crystal & space group & system & functional & result \\
\hline
tetragonal barium zirconate & I4/mcm, No. 140 & +2.25% [100]/[001] shear strain & WC & energy difference ΔE with respect to the unstrained lattice 1.755 meV atom⁻¹; shear stress τ 1.836 GPa \\
Co2Ni3 & I4/mmm & - & DFT-PBEsol & lowest zone-center optical phonon frequency (negative if imaginary) 131.9 cm^-1 \\